crystal	space group	functional	modulus of rigidity [GPa]	E [GPa]
Zr4O	Pm-3m	r²SCAN	67	173
Ba2SSe	R-3m	r²SCAN+rVV10	25	63